With HSE06, we obtain for the (001) surface of Ca3NAs in Pnma (13.3 Å film) an ionization potential (IP) of 2.36 eV.
Calculations on the (11$\bar{2}$0) surface plane of ordered Mg$_{0.5}$Zn$_{0.5}$Te in R3m (4.4 Å film) with GGA-PBEsol yield an ionization potential (IP) of 5.69 eV.
With PBE+D2, we obtain for the (100) surface plane of ferroelectric sodium nitrite (8.9 Å film) an ionization potential (IP) of 5.39 eV.
Calculations on the (111) surface of diamond cubic Si in Fd-3m (15.7 Å film, hydrogen-capped) with r²SCAN yield an ionization potential (IP) of 4.87 eV.